Calculations on orthorhombic perovskite NdGaO$_{3}$ (+3% isotropic strain within the (001) plane) with MACE-MPA-0 (machine-learned potential) yield an energy relative to the unstrained structure of 16.30 meV per atom and a direction-averaged in-plane stress σ$_{ip}$ (positive for tension) of 6.869 GPa.
Calculations on BaCrO4 (space group I41/a) (-1.5% uniaxial strain along [100], other dimensions held) with PBEsol yield an energy relative to the unstrained structure of 1.378 meV per atom and a σ$_{uniaxial}$ (tensile > 0) of -1.558 GPa.